Calculated properties

BaMg3Ga (P21/m) | DFT-r2SCAN | imaginary part of the dielectric constant due to interband transitions at 0.5 eV: 59 | imaginary part of the dielectric constant due to interband transitions at 0.75 eV: 40 | imaginary part of the dielectric constant due to interband transitions at 1 eV: 31 | imaginary part of the dielectric constant due to interband transitions at 1.25 eV: 27 | imaginary part of the dielectric constant due to interband transitions at 1.5 eV: 25 | imaginary part of the dielectric constant due to interband transitions at 2 eV: 27
VCrB3 (Cmcm) | DFT-r2SCAN | maximum spin moment within an atomic sphere: 1.67 μB
KRaSiO3(OH) (P2_1) | DFT-r2SCAN | electron density-of-states effective mass: 0.43 m₀ | effective density of states for electrons at T = 300 K: 7e+18 cm^-3 | E_CB2 − E_CB1: 1.53 eV | effective mass (holes): 6.5 m₀ | hole DOS effective mass: 10 m₀ | effective valence band density of states (300 K): 8.2e+20 cm^-3
CaRh4Sb12 (Im-3) | DFT-r2SCAN | heat of formation: -0.48 eV atom⁻¹
C5H7N3 (P212121) | r2SCAN+rVV10 | electron effective mass along a: 1.6 m₀ | me*[010]: 13 m₀ | electron mass parallel to the c-axis: 29 m₀
Li5YO4 (P2/m) | DFT-r2SCAN | shortest Li–O distance: 1.85 angstrom | shortest Y–O distance: 2.24 angstrom
Ho2Ni2In (P4/mbm) | DFT-r2SCAN | EFG Vzz (Ni): 6.73 ×10²¹ V/m² | EFG asymmetry (Ni): 0.11 | magnitude of CQ(Ni): 26.4 MHz | highest-frequency Ni NQR line: 13.2 MHz | EFG Vzz (In): 9.51 ×10²¹ V/m² | EFG asymmetry (In): 0.00
CsK2Bi2Br9 (P321) | r2SCAN+rVV10 | energy spacing of the two uppermost valence bands: 0.59 eV
Na2V3O5(PO4)2 (Pccn) | r2SCAN+U shifted to the HSE06 gap | refractive index in the long-wavelength limit: 1.92 | optical permittivity ε_opt: 3.70 | refractive index at 589 nm: 2.09 | long-wavelength birefringence: 0.204 | birefringence at a wavelength of 589 nm: 0.376 | direct-transition absorption onset at α = 1 × 10⁴ cm⁻¹: 2.55 eV
CaZn2GaGe (Imm2) | DFT-r2SCAN | average partial charge on calcium by Bader partitioning: 1.40 e | average partial charge on zinc by Bader partitioning: -0.17 e | average partial charge on gallium by Bader partitioning: -0.06 e | average partial charge on germanium by Bader partitioning: -0.99 e
Cu2PdSn (P4/mmm) | DFT-HSE06 | computed electronic band gap: 0.00 eV
Cs2PuCl6 (P-3m1) | r2SCAN+U | Cl 3p-band center vs. VBM (occupied states): -1.38 eV